Calculated properties

At the PBE level, NiPt7Ge2Si6 [Pm] (uniaxial strain ∥ [100]: -0.8%) shows a calculated band gap of 0.00 eV.
According to PBEsol, a 2D sheet of WNbS2Se2 (+0.5% uniaxial strain along the shortest lattice vector) has a calculated band gap of 0.00 eV.
At the PBE level, lutetium niobate [P-4m2] shows a calculated band gap of 1.48 eV.
According to PBEsol, Hf4CuLiS8 [F-43m] has a calculated band gap of 0.00 eV.
At the BLYP+SOC level, In2Cd [Fm-3m] shows a calculated band gap of 0.00 eV.
According to PBE, Fe3Co4Ni2Si3 [P-3m1] (+2% biaxial strain in the (0001) plane) has a calculated band gap of 0.00 eV.
At the HSE06@PBE level, a 2D sheet of PbMgO2 (both in-plane lattice constants changed by +4%) shows a calculated band gap of 2.73 eV.
According to r2SCAN, VHfN2 [P-6m2] has a calculated band gap of 0.00 eV.
At the r²SCANh level, GaScB2N4 [P-42m] shows a calculated band gap of 3.45 eV.
According to r2SCAN, FeCu [P-6m2] has a calculated band gap of 0.00 eV.
At the HSE06@PBE level, Pb5Ge3O8 [Cm] (-3% biaxial strain in (010), no Poisson relaxation) shows a calculated band gap of 1.68 eV.
According to LDA, ZrHf4C5 [R-3m] (biaxially strained by -2.25% in the (0001) plane) has a calculated band gap of 0.00 eV.
At the HSE06@PBE level, SbRb3 [Fm-3m] (lattice fixed to that of SbK3) shows a calculated band gap of 1.56 eV. Experiment gives unstrained SbRb3 (β, Fm-3m) a band gap of 1.0 eV.
According to GLLB-SC, BiSbSTe2 [Pm] (+2.25% biaxial strain in the (001) plane, other dimensions held) has a calculated band gap of 0.55 eV.
According to B3LYP, hafnium titanate [P-4m2] (lattice fixed to that of HfSnO4) has a calculated band gap of 3.85 eV. In experiments on HfTiO4 (orthorhombic, Pbcn), the optical gap is 3.42 eV (film, annealed, indirect allowed transition, XPS Hf:Ti 0.38:0.62, optical absorption).
According to PBEsol, AlNa3P2 [C2/c] (biaxially strained by -1.5% in the (001) plane) (remark: doubtful: it relaxed to a cell whose proportions differ from the given one's by over 8%) has a calculated band gap of 1.46 eV.
At the RPBE level, SnNiSe [P213] shows a calculated band gap of 0.00 eV.
According to LDA, ZnCd5Te6 [P3m1] (biaxially strained by +1.5% in the (11-20) plane) has a calculated band gap of 0.49 eV.
At the GW (G₀W₀@PBEsol) level, NbTaNa2O6 [R-3] (uniaxial strain ∥ [0001]: -3%) shows a calculated band gap of 3.52 eV.
At the optB88-vdW level, GeZrN2 [R-3m] shows a calculated band gap of 0.25 eV.
According to LDA, SnRbClI2 [P4/mmm] (under 4 GPa pressure) has a calculated band gap of 0.00 eV.
According to GW (G₀W₀@PBE), CdS [P63/mmc] has a calculated band gap of 1.44 eV. In the lab, CdS (hexagonal (greenockite)) shows a band gap of 2.42 eV (direct).
According to PBEsol, Zr2Hf3N5 [R-3m] (under 12 GPa pressure) has a calculated band gap of 0.00 eV.
According to HSE06@PBE, beta-dipotassium carbonate has a calculated band gap of 5.85 eV.